DFT results

Formula  Symmetry  Method  Remark  E$_f$ [eV atom⁻¹]
tetragonal TiZr$_2$Zn$_3$  #123  r²SCAN+rVV10  -  -0.30
rhombohedral Na$_2$TiTeO$_6$  #146  r²SCAN+D3(BJ)-ATM  -  -2.16
trigonal BiGaSO$_6$  #149  r2SCAN  -  -1.30
orthorhombic SnGe$_8$Si$_3$  #25  vdW-DF-cx  doubtful: it includes the strain energy of another functional's geometry  0.04